DFT results

crystal, symmetry, case, theory, remark, reduction of the lattice thermal conductivity at 300 K [%], added thermal resistivity at 300 K [m K/kW]
monoclinic hafnium(IV) oxide, "P21/c, no. 14", "point defect As_Hf, charge -1, no free-carrier scattering, 1e20 defects/cm³, averaged over directions", PBEsol (partly with r2SCAN force constants) + T-matrix and Boltzmann transport, the same calculation in r2SCAN missed its lab check on dopants that give free carriers; the defect's scattering is probably a little low; the host's anharmonic force constants fit less well than usual, 9.1, 7.6